compound, symmetry, system, theory, result
ScZrSnC, P-6m2, -, r2SCAN+D3(BJ), density of states within about 0.4 eV of the Fermi level 0.341 states/eV per atom
As₃SbTe₄Y₈, R3̄m, -, MS-B86bl, density of states within about 0.4 eV of the Fermi level 0.360 states/eV per atom
Hf3ZrBi2P2, P3m1, -, DFT (PBEsol), density of states within about 0.4 eV of the Fermi level 0.328 states/eV per atom; shear modulus (Hill average) 68.02 GPa; Young's modulus (Hill average) 171.8 GPa; elastic constant C11 179.8 GPa; elastic constant C12 79.00 GPa; elastic constant C13 94.36 GPa
Sc2Te, P4/nmm, -, DFT (r2SCAN), density of states within about 0.4 eV of the Fermi level 0.803 states/eV per atom
NbPt12Zn3, P4/mmm, "Al substituting for Pt (site 1 of 5), 1 in 24", N12, density of states within about 0.4 eV of the Fermi level 0.673 states/eV per atom
CoMo₆Rh, Pm3̄, -, DFT (LDA), density of states within about 0.4 eV of the Fermi level 1.239 states/eV per atom; spin polarisation near the Fermi level -5.37 %; largest spin moment on one atom 0.756 μB
Pd₃Si₄Y₂Zn, P4̄m2, "Cu substituting for Pd (CuPd) (5-fold site), 1 out of 12", rev-vdW-DF2, density of states within about 0.4 eV of the Fermi level 0.340 states/eV per atom
Al₆CuNi₃Pt₂, Cm, "Co substituting for Pt (CoPt) (next to 8 Al, 1 Cu, 4 Ni and 1 Pt), 1 out of 6", SG4, density of states within about 0.4 eV of the Fermi level 0.354 states/eV per atom
LiRuO3, C2/m, -, vdW-DF2, density of states within about 0.4 eV of the Fermi level 0.482 states/eV per atom
C₃NbTaV, P3m1, "Hf substituting for vanadium (Hf(V)) (site 1 of 2), 25% Hf doping", DFT (r2SCAN), density of states within about 0.4 eV of the Fermi level 0.368 states/eV per atom
Ag9Al2Sn, P4/mmm, -, hybrid DFT (HSE06), density of states within about 0.4 eV of the Fermi level 0.248 states/eV per atom
InNb₃Ru₄, R3̄m, "Co substituting for Ru (CoRu) (next to 1 In, 7 Nb and 6 Ru), 1 out of 16", hybrid DFT (HSE06), density of states within about 0.4 eV of the Fermi level 0.399 states/eV per atom
ordered Mg₂IrGe₀.₅Si₀.₅, P6̄m2, "Al substituting for Ge (AlGe), 1 out of 4", hybrid DFT (HSE06), density of states within about 0.4 eV of the Fermi level 0.249 states/eV per atom
CoCuNi₂, P4/mmm, "neutral Ni-on-Co antisite defect (NiCo), 32-site supercell", SOGGA, density of states within about 0.4 eV of the Fermi level 1.041 states/eV per atom; spin polarisation near the Fermi level -57.64 %; net spin moment of the cell 20.84 μB; largest spin moment on one atom 1.706 μB
AuPSr, P6̄m2, -, DFT (PBEsol), density of states within about 0.4 eV of the Fermi level 0.207 states/eV per atom
Ba₄CuPd₃, Pmm2, "Au substituting for Pd (AuPd) (site 1 of 3), 1 out of 12", DFT (PBEsol), density of states within about 0.4 eV of the Fermi level 0.522 states/eV per atom